Simulation summary

| Formula | System | Method | Remark | Mean O Born charge Z* parallel to a [e] | Average Born effective charge of O along the b axis [e] | avg. O Born effective charge (BEC, cc component) [e] | Mean F Born charge Z* parallel to a [e] | Average Born effective charge of F along the b axis [e] | avg. F Born effective charge (BEC, cc component) [e] |
|---|---|---|---|---|---|---|---|---|---|
| (Li, F)-codoped rock-salt MgO (1 Li replacing Mg, 1 F replacing O, 16 formula units) | zero-stress geometry in I4mm, lowest-energy atomic arrangement found, axes chosen so that a_pc ≤ b_pc ≤ c_pc | PBEsol on r2SCAN+rVV10 geometries | not checked against measurements | -1.94 | -1.93 | -1.93 | -1.26 | -1.41 | -1.41 |